When monoclinic TaNb3O10 (Pm, No. 6) is calculated with DFT (PBEsol), the calculated bandgap is 2.53 eV. We ran HSE06 hybrid DFT on an ultrathin sheet of SbVTe2Se2 and found that its calculated bandgap is 0.00 eV.